With HSE, we obtain for the aluminum–zinc complex (Al_Si–Zn_Si) in elemental silicon (charge 0, spin 1/2, about Cs symmetry, nucleus: Si with 4 Si at 2.35 to 2.36 Å, 2.35 Å from the atom with the most spin, mean of 2 alike) (remark: the cell is far too small for this state; the isotropic part lacks core polarization) a ²⁹Si Fermi contact term of -0.16 MHz and a ²⁹Si anisotropic HFCC A_aniso (A∥ = A_iso + 2A_aniso) of -4.03 MHz.